DFT results

detailed balance with unit sticking on RPBE//rev-vdW-DF2 gives SiO on Si-terminated Mo3Si(110) (remark: the same calculation in rev-vdW-DF2 missed its lab check on binding energies) a log10 k_des(200 °C) in s⁻¹ of -6.0, a log10 k_des(300 °C) in s⁻¹ of -2.1 and a log10 k_des(400 °C) in s⁻¹ of 0.6.
detailed balance with unit sticking on r2SCAN+rVV10//rev-vdW-DF2 gives WO2I/W(110) (remark: the same calculation in rev-vdW-DF2 missed its lab check on binding energies; some starts fell apart, so it may be short-lived) a log10 k_des(200 °C) in s⁻¹ of -43.1, a log10 k_des(300 °C) in s⁻¹ of -32.3 and a log10 k_des(400 °C) in s⁻¹ of -24.8.